DFT results

| compound | symmetry | theory | electronic permittivity, as AMSET was given it |
|---|---|---|---|
| aluminum orthotantalate (AlTaO<sub>4</sub>) | No. 12 | perturbation theory (r2SCAN) | 3.7 |
| PbLu<sub>2</sub>Te<sub>4</sub> | No. 10 | perturbation theory (r2SCAN) | 9.6 |